Simulation summary

crystal	symmetry	case	functional	remark	result
Nb5Cr(010) surface	Cmmm	6.7 Å film	mBEEF	doubtful: it includes the strain energy of another functional's geometry	surface energy per unit area 2.17 J m-2
Y2BiSbO8	Cmmm	-	hybrid DFT (HSE06)	-	calculated energy gap 2.11 eV
Ge6SSe4Te	P1	neutral Se vacancy (site 2 of 4), 24-atom cell, from the pure elements	DFT (PBEsol)	-	defect formation enthalpy ΔHf 2.10 eV
Li2SnGeS4	Cm	Sb_{Ge}, 1 in 4	DFT (r2SCAN)	-	total spin magnetic moment of the cell 1 Bohr magnetons; maximum site-projected spin moment 0.226 Bohr magnetons
ordered Sn0.125Ge0.6875Si0.1875	Pm	-	DFT (LDA)	doubtful: it includes the strain energy of another functional's geometry	heat of formation 0.05 eV/atom
Nb2B3	Cmcm	-	DFT (PBEsol)	-	density of states N(E) averaged over approximately EF ± 0.2 eV 0.276 states/eV per atom
MnV2S6	C2/m	-	rVV10	-	heat of formation -0.87 eV/atom
Mg2Y3Au3Zn	Amm2	(010) surface, 6.5 Å film	hybrid DFT (HSE06)	-	calculated energy gap 0.00 eV